{"compound": "Zr3Ga2(100)", "space_group": "P4/mbm", "system": "film 14.5 angstroms in thickness", "method": "PBEsol", "average nearest-neighbour interatomic distance [Å]": 2.706, "film thickness t from the outermost nuclear positions [Å]": 13.14, "separation of the closest pair of atoms [Å]": 2.560}
{"compound": "Ga3AlP3As", "space_group": "Cm", "method": "HSE06@PBE", "calculated energy band gap [eV]": 1.97}